Simulation summary

| crystal | system | theory | remark | result |
|---|---|---|---|---|
| Si0.5Ge0.5(100)-(2×1):Cl (1 Cl per dimer atom) | reaction SiH4 → SiH3* + H* (opening one of the surface's Si-Ge bonds), slab cell with a surface area of 1.22 nm² | HSE06-D3(BJ)//r²SCAN+rVV10 | not checked against measurements; one random arrangement of the alloy | adsorbed-product state energy with respect to the isolated reactants 0.21 eV |
| reaction Ru(Me-amd)* + O* → Ru(CH3NC(CH3)NCH2)* + OH* on Ru(10-11) | Me-amd: N,N'-dimethylacetamidinate | rev-vdW-DF2 | this method puts whole depositions too far uphill | ΔE_rxn (species adsorbed separately) 0.26 eV |
| amorphous SiO2 surface with an OH density of 4.1 nm⁻² | reaction O-H* + HfCl4 → O-HfCl3* + HCl at a full inhibitor layer of butanoic acid (bound by nPrCOOH + OH* → C4H7O2* + H2O; 3.4 per nm²), slab cell with a surface area of 1.45 nm² | ωB97M-V//r²SCAN+rVV10 | not checked against measurements; one patch of a glass that a learned potential made; the slab has a lower form | adsorbed-product state energy with respect to the isolated reactants -0.90 eV; reaction energy to the fully separated products, referenced to the separated reactants -0.28 eV |
| bare (111) face of copper | reaction HfCl4 → HfCl3* + Cl* at a full inhibitor layer of pyridine (bound by pyridine → C5H4N* + ½ H2; 4.7 per nm²), less one molecule per cell,, slab cell with a surface area of 1.48 nm² | r²SCAN+rVV10 | not checked against measurements; the inhibitors move aside, over an unknown barrier | adsorbed-product state energy with respect to the isolated reactants -0.78 eV |
| dissociation of adsorbed CHCHCHCHC into adsorbed CCHCHCHC and H on Ir(211) | - | r²SCAN+rVV10//rev-vdW-DF2 | not checked against measurements | ΔE_rxn (species adsorbed separately) -0.33 eV |
| β-Si3N4(0001) with 6.0 NH2 and 6.0 NH per nm² | etch step (*N)2SiF2 + H2S(g) → (*N)SiF2(SH) + *NH (H2S breaking the Si-N back bond; once the site has reacted with 1 HF; the site also has a dative bond to *NH2), 1.50 nm² cell | rev-vdW-DF2//r²SCAN+rVV10 | not checked against measurements; other bonds change too | reaction energy at the most favourable site found (product relative to separated reactants) -0.56 eV |
| bare (110) face of tungsten | reaction HfCp(NMe2)3 → C11H22HfN3* + H* (by C-H scission; HfCp(NMe2)3 = (cyclopentadienyl)tris(dimethylamido)hafnium) at a full inhibitor layer of trimethylamine (bound by NMe3 → C3H8N* + ½ H2; 3.4 per nm²), slab cell with a surface area of 1.48 nm² | rev-vdW-DF2//r²SCAN+rVV10 | not checked against measurements; a product has no bond to the surface, and might desorb; the inhibitors move aside, over an unknown barrier | adsorbed-product state energy with respect to the isolated reactants 0.79 eV |
| surface reaction between MoO2F2* and Si(CH3)3* giving MoO2F* and SiF(CH3)3* on molybdenum (110) | - | RPBE//rev-vdW-DF2 | this method puts whole depositions too far uphill | ΔE_rxn (species adsorbed separately) -0.21 eV |
| reaction Rh(acac)(cod)* → Rh(CH3C(O)CHC(CH2)O)(cod)* + H* on Rh(211) | acac: acetylacetonate, cod: 1,5-cyclooctadiene | rev-vdW-DF2 | this method puts whole depositions too far uphill | ΔE_rxn (species adsorbed separately) -1.09 eV |
| amorphous WO3 with 4.1 OH/nm² (model of the native oxide on W) | reaction [C2H3O2]* + Ru(EtCp)2 → EtCp* + [C2H3O2]Ru(EtCp) (Ru(EtCp)2 = bis(ethylcyclopentadienyl)ruthenium) at a full inhibitor layer of acetic acid (bound by AcOH + OH* → C2H3O2* + H2O; 3.4 per nm²), less one molecule per cell,, slab cell with a surface area of 1.46 nm² | rev-vdW-DF2//r²SCAN+rVV10 | not checked against measurements; may be too low, as electrons probably enter the slab's coarsely sampled conduction band; one patch of a glass that a learned potential made | reaction energy to the fully separated products, referenced to the separated reactants 2.91 eV |
| the reaction SiHCl* → SiH* + Cl* on Si-terminated Mo3Si(110) | - | optB88-vdW//rev-vdW-DF2 | not checked against measurements | ΔE_rxn (species adsorbed separately) 0.05 eV |
| fragmentation of the cyclic adsorbate C(CH2CH3)(SiH)CHCHCHCH into ethyl-Cp and SiH adspecies on the silicon-terminated (111) facet of NiSi2 | - | RPBE//rev-vdW-DF2 | not checked against measurements | ΔE_rxn (species adsorbed separately) -0.11 eV |
| decomposition of adsorbed TiBr2 to adsorbed TiBr and adsorbed Br on silicon-terminated TiSi(210) (indexed with b < c < a) | - | RPBE//rev-vdW-DF2 | this method puts whole depositions too far uphill | ΔE_rxn (species adsorbed separately) 0.96 eV |
| reaction HCl* → Cl* + H* on Si-terminated tetragonal MoSi2(112) precovered with 4.8 Cl per nm² | lateral cell area: 1.24 nm² | RPBE//rev-vdW-DF2 | not checked against measurements; the surface itself rearranges; the layer rearranges into a higher form than its reference, and a lower one may exist | ΔE_rxn (species adsorbed separately) -0.64 eV |
| clean silicon (001) surface with a 2×1 reconstruction | reaction BH3(g) → BH2* + H* (dissociative adsorption; BH2 goes to the As atom and H to the Si atom) at the two atoms of one dimer (bare Si and bare As), lateral cell area of 2.36 nm² | rev-vdW-DF2//r²SCAN+rVV10 | not checked against measurements | reaction energy relative to the separated reactants, product at the best site found -1.07 eV |
| reaction TaBr5* + H* → TaBr4* + HBr* on Si-terminated TaSi2(10-12) | - | RPBE//rev-vdW-DF2 | this method puts whole depositions too far uphill | ΔE_rxn (species adsorbed separately) 0.42 eV |
| dissociation of adsorbed cyclo[C(CH3)(SiCl)CHCHCHCH] into adsorbed MeCp and SiCl on the Si-terminated (011) surface of PtSi (lattice parameters b < a < c) | - | rev-vdW-DF2 | not checked against measurements; the surface itself rearranges | ΔE_rxn (species adsorbed separately) 0.03 eV |
| decomposition of adsorbed cyclo[CH(SiH)CHCHCHCH] into the adsorbates cyclo[CH(Si)CHCHCHCH] and H on ScSi(010) terminated by Sc and Si (unit cell with c < a < b) | - | optB88-vdW//rev-vdW-DF2 | not checked against measurements; the program warned about an electronic state | ΔE_rxn (species adsorbed separately) -0.16 eV |
| bare noncrystalline HfO2 | reaction MoCl5 → MoCl4* + Cl*, slab cell with a surface area of 1.19 nm² | optB88-vdW//r²SCAN+rVV10 | not checked against measurements; one patch of a glass that a learned potential made | reaction energy with the products still adsorbed and the surface annealed, referenced to the separated reactants -3.52 eV |
| SiHCl(ads) → SiCl(ads) + H(ads) on Ti5Si3(0001) with mixed Si/Ti termination | - | rev-vdW-DF2 | not checked against measurements; the program warned about an electronic state | ΔE_rxn (species adsorbed separately) -0.52 eV |
| loss of Br from Al(CH3CH(CH2)CH3)Br* to form Al(CH3CH(CH2)CH3)* and Br* on the mixed Al/Sc termination of Al3Sc(111) | - | rev-vdW-DF2 | this method puts whole depositions too far uphill | ΔE_rxn (species adsorbed separately) -0.02 eV |
| bare (100) face of TiN | reaction TiCl4 → TiCl3* + Cl*, slab cell with a surface area of 1.16 nm² | optB88-vdW//r²SCAN+rVV10 | not checked against measurements; the path was followed in a higher electronic state | adsorbed-product state energy with respect to the isolated reactants -2.97 eV |
| InGaZnO4 (amorphous) | reaction Zn-O + HF → Zn-F + H-O of one molecule with one Zn-O bond, for one 2.05 Å bond chosen for a low-energy transition state, attacked Zn bonded to 4 O, leaving O bonded to 2 Ga and 2 Zn at 99°, 113° and 126° to that bond | r²SCAN on r²SCAN+rVV10 geometries | the same calculation in r2SCAN+rVV10 missed its lab check on reaction energies; a learned potential made the glass; other bonds change too; the search is unsure in glasses with a metal; the molecule falls apart with no barrier | energy change on reaction, starting from the free gas and the gas-free glass (negative when favoured) -0.37 eV |
| otherwise H-covered Si(001)-2×1 | reaction Ge2H5* → GeH* + GeH4(g) (elimination from an adsorbed fragment; the group's GeH3 leaves with one of its own H atoms) at the two atoms of one dimer (Si-Ge2H5 and Si-H), 2.36 nm² cell | r²SCAN+rVV10 | not checked against measurements | ΔE to the non-interacting products (reaction energy) 1.69 eV; surface reaction energy excluding product desorption 1.46 eV; desorption energy of the gaseous product 0.23 eV |
| reaction Ta((CH3)3CN)(N(CH3)2)2* → Ta((CH3)3CN)(N(CH3)2)* + N(CH3)2* on Al-terminated Al3Ta(110) | - | RPBE//rev-vdW-DF2 | this method puts whole depositions too far uphill | ΔE_rxn (species adsorbed separately) -0.49 eV |
| amorphous Ta2O5 surface with an OH density of 4.7 nm⁻² | reaction [C5H7O2]* + Ru(EtCp)2 → EtCp* + [C5H7O2]Ru(EtCp)* (Ru(EtCp)2 = bis(ethylcyclopentadienyl)ruthenium) at a full inhibitor layer of acetylacetone (enol) (bound by Hacac + OH* → C5H7O2* + H2O; 3.1 per nm²), less one molecule per cell,, slab cell with a surface area of 1.27 nm² | r²SCAN+rVV10 | not checked against measurements; one patch of a glass that a learned potential made; the slab has a lower form | adsorbed-product state energy with respect to the isolated reactants 1.91 eV |
| the reaction CH2NC* → CH2* + CN* on Ni/Si-terminated NiSi(111) | - | RPBE//rev-vdW-DF2 | not checked against measurements | ΔE_rxn (species adsorbed separately) -0.49 eV |